{"formula": "bare Ru(0001)", "case": "one impact of a neutral 50 eV Ar atom, incident along the normal, on a line that passes 0.77 Å from Ru at the top and 1.30 Å from Ru 2.0 Å below the top, slab at 0 K", "xc": "r2SCAN molecular dynamics", "remark": "one trajectory, not a mean", "Ar projectile depth at deepest penetration (from the topmost host atom, positive downward) [Å]": -0.73, "minimum projectile–Ru distance along the trajectory [Å]": 1.39, "maximum Ru recoil energy in the slab [eV]": 18.30}